Simulation summary

formula, case, functional, remark, ground-state charge state in the p-type limit (E_F at the Ge VBM) [e], stable charge state at the Ge CBM [e]
an O vacancy near the interface of Al2O3 on Ge(001), "1.4 Å into the amorphous Al2O3 from interface 1, the upper (001) face of Ge against Al2O3, at a site bonded to 1 Al + 1 Ge", HISS, one site in one model; shallow levels aren't counted; includes a wider rearrangement of the stack; a lower structure may be missing, 2, 0.00
dangling bond on Ge bonded to three Ge atoms near the interface of nitrogen-incorporated GeO2 on Ge(001), at a depth of 0.9 Å in the Ge from interface 2, DFT-HSE06, one site in one model; shallow levels aren't counted, 0.00, -1